Computed values

crystal; space group; case; functional; calculated energy band gap [eV]
ordered In0.5Al0.5P0.5As0.5; R3m, #160; -1.5% biaxial strain in the (0001) plane, other dimensions held; PBE0@PBE; 2.13
Ca2SO; P4/mmm, #123; -; HSE06@PBE; 3.95
HfSSe; P3m1; -; GW (G0W0@PBE); 1.27
Co4MgGe (cobalt magnesium germanide); P-6m2, #187; -; r²SCAN; 0.00